Calculated properties

Calculations on TaNb<sub>3</sub>VN<sub>5</sub> in R3m (under 6 GPa) with r2SCAN yield a lattice parameter a of 3.064 Å, a length of lattice vector c of 37.47 Å, a calculated density of 9.495 g/cc, an average nearest-neighbour interatomic distance of 2.145 Å, a shortest N–X distance (X in the first shell) of 2.061 Å and a longest N–neighbour distance in the first coordination sphere of 2.221 Å. With MACE-MPA-0 (machine-learned potential), we obtain for HfNbWC<sub>3</sub> in P3m1 a ΔE<sub>f</sub> of -0.5 eV per atom.